Computed values

Ca5Nb3O12 [P21/c, monoclinic] by r²SCAN -> bulk modulus 126 GPa
Pd2Pt2In [C2/c, monoclinic] by r²SCAN -> bulk modulus 194 GPa